DFT results

* lithium titanium chromium selenide (Li2TiCrSe4) (space group P2/m): DFT (PBEsol) magnetic moment 0.47 μB/atom
* intermetallic AgPtCu2 (space group P2/m), 3:3 superlattice: DFT (PBEsol) density of states within about 0.4 eV of the Fermi energy 0.355 states/eV per atom
* Co2NiCuAl2In2 (space group Pm), 2:2 superlattice: r2SCAN meta-GGA density of states within about 0.4 eV of the Fermi energy 0.399 states/eV per atom, degree of spin polarisation around EF -14.36 %, maximum local spin moment 1.003 μB
* Sc2SeSF2 (space group P4mm), 1:1 superlattice: HISS+SOC calculated VBM–CBM gap 1.79 eV
* MoWBC2 (space group Imm2), 3:3 superlattice: optPBE-vdW calculated VBM–CBM gap 0.00 eV
* Cu (space group P6/mmm): OFR2 density of states within about 0.4 eV of the Fermi energy 0.309 states/eV per atom
* intermetallic NbNiPd (space group Pmmm), 1:1 superlattice: DFT (PBEsol) heat of formation -0.33 eV atom⁻¹
* Pd4CoNi (space group P4/nmm): r2SCAN meta-GGA density of states within about 0.4 eV of the Fermi energy 0.943 states/eV per atom, degree of spin polarisation around EF -70.16 %, maximum local spin moment 2.276 μB
* Ta2Cu3Ni3 (space group P-6m2): DFT (PBEsol) mean atomic volume 12.5 Å³ per atom
* Ba3STeSe (space group P2/m), 1:1 superlattice: HSE06 hybrid DFT calculated VBM–CBM gap 2.52 eV
* BaCa2Zn2CdIn (space group R-3m), 2 + 2 superlattice: DFT (PBEsol) density of states within about 0.4 eV of the Fermi energy 0.673 states/eV per atom
* V2Fe (space group I4/mmm): DFT (PBEsol) heat of formation -0.18 eV atom⁻¹
* Hf3Au (space group P4/mmm): DFT (PBEsol) heat of formation -0.32 eV atom⁻¹
* SrNiSn (space group C2/m): PBEsol+DMFT largest lasting magnetic moment of any d shell in the paramagnetic regime 0.065 μB, largest instantaneous d-shell moment m_inst 0.931 μB, mass enhancement m*/m 1.170
* ordered Al0.5Ga0.5N (space group P-4m2), 2:2 superlattice: DFT (PBEsol) mean atomic volume 10.9 Å³ per atom
* V6GaIr (space group Pm-3), 1 + 1 superlattice: PBEsol+DMFT largest lasting magnetic moment of any d shell in the paramagnetic regime 0.208 μB, largest instantaneous d-shell moment m_inst 1.871 μB, mass enhancement m*/m 1.258